Q: What does optB88-vdW give for AuInTe2 (P1) (remark: doubtful: it includes the strain energy of another functional's geometry)?
A: The formation energy is -0.12 eV/atom.

Q: What does SG4 give for HfPt3S8 (P-3m1) (+3% (0001) biaxial strain)?
A: The calculated smallest direct gap is 0.900 eV.

Task: estimate the DFT-PBEsol result for Pb3BeN2O (P4/mmm).
Answer: density of states within about 0.2 eV of the Fermi level 0.261 states/eV per atom

Task: estimate the DFT-HSE06 result for WZrSi2 (P2_1/m).
Answer: volume 15.7 Å³/atom